[GGA-PBE] Hg2 S6 Se1 Zn5 in R3m: V/N = 22.4 Å^3/atom
[WC] barium strontium ruthenium oxide BaSrRu2O6 in Imm2, +2% biaxial strain in the (001) plane: magnetization M = 0.33 μB per atom